Computed values

At the DFT-r2SCAN level, the (110) surface of Fe2PtAl3 (space group P4/mmm) (8.2 Å film) (remark: doubtful) shows a work function of 4.77 eV.
According to DFT-r2SCAN, the (001) surface of Ga₃La (space group C2/m) (d_slab = 13.9 Å) has a work function of 3.89 eV.
According to DFT-HSE06, a (11-20) film of AuSnAs (about 8 Å thick (on the ordered crystal's own axes), with Hg for the outermost Au) has a work function of 4.13 eV.
According to SOGGA, the (101̄0) surface of Y₃AsS₂ (space group P3̄m1) (d_slab = 10.2 Å) has a work function of 3.36 eV.
According to PBEsol+SOC, the (010) surface of Ru₂GdB₂ (space group Fddd) (d_slab = 4.4 Å) has a work function of 4.04 eV.
At the r2SCAN+SOC level, the (101̄0) surface of Pd₆Ca₂As₃ (space group P6̄2m) (d_slab = 18.9 Å) shows a work function of 3.74 eV.
According to DFT-r2SCAN, the (101) surface of Ti2Ag (space group I4/mmm) (11.3 Å film) has a work function of 3.38 eV.
According to HISS+SOC, the (100) surface of AuPtLaSi₂ (space group P4/nmm) (d_slab = 6.5 Å) has a work function of 4.14 eV.
According to r2SCAN+D3(BJ), an atomically thin sheet of VHf₃Se₆Te₂ (space group Pm) (2-layer-thick film) (remark: doubtful: the run may have ended in a false, metastable or unconverged electronic or spin state) has a work function of 5.65 eV.
According to r2SCAN+SOC, the (112̄0) surface of Al₂GaLa₂Ge (space group P6̄m2) (d_slab = 8.6 Å) has a work function of 3.84 eV.
According to rev-vdW-DF2, the (112̄0) surface of GaZnTi (space group P6̄m2) (d_slab = 12.5 Å) has a work function of 4.67 eV.
According to BEEF-vdW, a (110) thin film of MoNb (~9 Å thick, outermost Nb replaced by W) has a work function of 4.76 eV.
According to TASK, a (010) thin film of ordered InP₀.₈Sb₀.₂ (~11 Å slab cut parallel to {110} of the cubic parent structure, with N occupying the outermost P sites) (remark: doubtful) has a work function of 4.05 eV.
At the DFT-HSE06 level, the (112̄0) surface of CrMoW (space group P3m1) (d_slab = 4.3 Å) shows a work function of 4.64 eV.
According to BEEF-vdW, a (010) thin film of NbTa₂AsP₂ (approximately 15 Å in thickness, {10-10}-oriented in the parent hexagonal frame, tungsten in place of the outermost tantalum) has a work function of 4.75 eV.
At the HSEsol level, the (101̄0) surface of Sn₄AuPd₆Cu (space group P3̄m1) (d_slab = 7.8 Å) shows a work function of 4.63 eV.
According to r2SCAN+D3(BJ)-ATM, the (001) surface of Cu₂ScSi (space group Cmcm) (d_slab = 9.5 Å) has a work function of 3.96 eV.
At the MS0 level, the (010) surface of GaZn₃Sr₃ (space group P1̄) (d_slab = 11.1 Å) shows a work function of 2.36 eV.
At the v2-sregTM level, the (100) surface of NiCoZr₄ (space group I422) (d_slab = 12.7 Å) shows a work function of 3.02 eV.
According to HSE12, the (10-10) surface of NiAs-type AlP (space group P63/mmc) (9.3 Å film) (remark: doubtful) has a work function of 6.11 eV.
According to DFT-r2SCAN, the (100) surface of PtMg₂SrGe (space group I4mm) (d_slab = 6.6 Å) has a work function of 3.35 eV.
At the GAM level, the (100) surface of WP2 (space group Cmc21) (6.3 Å film) shows a work function of 4.86 eV.
At the r2SCAN+SOC level, the (110) surface of AlFeMnNb (space group F4̄3m) (d_slab = 4.2 Å) shows a work function of 4.36 eV.
At the DFT-r2SCAN level, the (101) surface of Al₄CuTi₅ (space group P4/mmm) (d_slab = 8.3 Å) shows a work function of 3.76 eV.